Computed values

ABC-type thermal ALD of Rh on Rh(111) (A = Rh(EtCp)(CO)2, B = O2, C = CH3OH), doses: 10 Pa for 2 s then 100 Pa for 10 s then 100 Pa for 10 s, with 5 s purges | a mean-field microkinetic model on rev-vdW-DF2 (worse than guessing on published processes) (remark: this model missed its lab check; the model has no sink for the precursor's carbon, so any that stays limits growth; the precursor may go on decomposing, so the real window may end far lower; the film may be impure; by-products leave only because the model's crowding weakens their binding) | ALD window start temperature (temperature scan 50 to 400 °C) 175 °C
plasma-free ALD of Ru metal on Ru(0001) by successive pulses of Ru3(CO)12, HI and H2, doses: 10 Pa for 2 s then 100 Pa for 10 s then 100 Pa for 10 s, with 5 s purges | a mean-field microkinetic model on r²SCAN+rVV10//rev-vdW-DF2 (worse than guessing on published processes) (remark: this model missed its lab check; the model has no sink for the precursor's carbon, so any that stays limits growth) | ALD window start temperature (temperature scan 50 to 400 °C) 100 °C
thermal ALD of Ir on Ir(111) from Ir(C2H4)2(acac), then NH3, then H2, doses: 10 Pa for 2 s then 100 Pa for 10 s then 100 Pa for 10 s, with 5 s purges, acac: acetylacetonate | a mean-field microkinetic model on optB88-vdW//rev-vdW-DF2 (worse than guessing on published processes) (remark: this model missed its lab check; the model has no sink for the precursor's carbon, so any that stays limits growth) | ALD window start temperature (temperature scan 50 to 400 °C) 325 °C
plasma-free ALD of Mo metal on Mo(110) by successive pulses of MoF5, HI and H2, doses: 10 Pa for 2 s then 100 Pa for 10 s then 100 Pa for 10 s, with 5 s purges | a mean-field microkinetic model on optB88-vdW//rev-vdW-DF2 (worse than guessing on published processes) (remark: this model missed its lab check; near this end, growth that counts as self-limited may still rise with the dose; near this end, a gap in growth may be false, as a full layer can jam in the model) | ALD window start temperature (temperature scan 50 to 400 °C) 275 °C